{"formula": "quartz (silica)", "sg": "P3₂21", "case": "Cu interstitial neighboring a Mg-on-Si substitution (Cuᵢ–Mg_Si), charge +2, spin 3/2, about C1 symmetry, nucleus: O with 1 Si at 1.62 Å, 1 Mg at 1.91 Å and 1 Cu at 1.92 Å, 3.24 Å from the atom with the most spin", "xc": "r²SCAN on HSE06 geometries", "remark": "in a test radical the isotropic part was over 25% off the all-electron value", "isotropic ¹⁷O HFCC [MHz]": -18.3, "¹⁷O anisotropic hfi parameter (A∥ − a)/2 [MHz]": -6.37}
{"formula": "gas-phase insertion MoHCp(CO)3 + SiCl2 → Mo(SiHCl2)Cp(CO)3", "xc": "transition-state theory with Eckart tunneling on r²SCAN-D4//ωB97X-D3(BJ)", "remark": "the same calculation in ωB97M-V missed its lab check on rates; may be far slower at low pressure", "log10 of the high-pressure-limit rate constant (cm³ molecule⁻¹ s⁻¹) at 100 °C": -18.7, "log10 of the high-pressure-limit rate constant (cm³ molecule⁻¹ s⁻¹) at 200 °C": -18.1, "log10 of the high-pressure-limit rate constant (cm³ molecule⁻¹ s⁻¹) at 300 °C": -17.7, "log10 of the high-pressure-limit rate constant (cm³ molecule⁻¹ s⁻¹) at 400 °C": -17.4}